With DFT (r2SCAN), we obtain for KHo(CO3)2 (space group C2/c) an isochoric specific heat capacity (298 K) of 0.498 kJ/(kg K). With DFT (r2SCAN), we obtain for monoclinic Ag₂Sc₂GeO₆ (space group C2/m) an isochoric specific heat capacity (298 K) of 0.448 kJ/(kg K). With DFT (r2SCAN), we obtain for Ba2Cu3O5 (space group Cmmm) an isochoric specific heat capacity (298 K) of 0.393 kJ/(kg K). Calculations on monoclinic Ba₂GeTe₂Se₂ (space group P2₁/m) with r²SCAN+rVV10 yield an isochoric specific heat capacity (298 K) of 0.222 kJ/(kg K). With r²SCAN+rVV10, we obtain for monoclinic Al(OH)₂At·2H₂O (space group C2/c) an isochoric specific heat capacity (298 K) of 0.541 kJ/(kg K). Calculations on rhombohedral Ba₇Pt(BO₃)₆ (space group R3̄) with DFT (r2SCAN) yield an isochoric specific heat capacity (298 K) of 0.366 kJ/(kg K). With r²SCAN+rVV10, we obtain for monoclinic Cu(HSeO₃)₂·2H₂O (space group P2₁/c) an isochoric specific heat capacity (298 K) of 0.696 kJ/(kg K). Calculations on CaLaAuTe3 (space group Cmcm) with r²SCAN+rVV10 yield an isochoric specific heat capacity (298 K) of 0.193 kJ/(kg K).